transition-state theory on HSE06-D3(BJ)//r2SCAN+rVV10 gives H2 adsorbed on amorphous SiO2 with 4.1 OH per nm², carrying the product of O-H* + Ru(dmpd)2 → O-Ru(dmpd)* + Hdmpd (1.45 nm² cell) (remark: not checked against measurements; one patch of a glass that a learned potential made; the precursor's own reaction is doubtful; the slab has a lower form) a Arrhenius activation energy of molecular desorption (250 °C) of 0.47 eV, a log10 of the rate constant of molecular desorption in s⁻¹ (150 °C) of 9.9, a log10 of the rate constant of molecular desorption in s⁻¹ (250 °C) of 10.9, a log10 of the rate constant of molecular desorption in s⁻¹ (350 °C) of 11.7 and a log10 of the rate constant of molecular desorption in s⁻¹ (450 °C) of 12.2.

transition-state theory on optB88-vdW//r2SCAN+rVV10 gives MoCl5 adsorbed on a full inhibitor layer of pyridine (bound by pyridine → pyridine*; 2.5 per nm²) on bare Ru(0001) (1.57 nm² cell, gas at 10 Pa) (remark: not checked against measurements; with estimated vibrations) a log10 of the equilibrium fractional coverage by the intact molecule, ignoring reactions (400 °C) of -2.8.

r2SCAN+rVV10 predicts that an S atom (bonded to H and C, and to Zr of the surface; donating an H bond to O) of intact adsorbed EtSH on clean (-111) face of ZrO$_2$ in the monoclinic phase (coverage 0.75 per nm²) has a bond length S-H of 1.37 Å, a bond length S-C of 1.82 Å, a bond length S-Zr (to the surface) of 2.82 Å, a hydrogen-bond length from H to its acceptor (donated to O) of 1.88 Å and a height above the adsorbate-free surface's top heavy atom of 1.6 Å.

DFT (r2SCAN) predicts that a Ga atom (neighbours O at 1.86, 1.90 and 1.99 Å; H at 1.57 Å; nearest metal Ga at 3.06 Å; 1.57 Å from the defect) at an O vacancy holding two H (charge 0; as two H on metals; the missing O was bonded to 3 Ga; nearest metals Ga at 1.6 Å, Ga at 2.2 Å, Ga at 3.1 Å, Zn at 3.2 Å and Ga at 3.3 Å) in amorphous gallium zinc oxide with an atomic Ga:Zn ratio of 2:1 (remark: such values missed their lab check; a learned potential made the glass) has a quadrupole coupling C_Q of ⁷¹Ga of -21.7 MHz and a field-gradient asymmetry η of 0.86.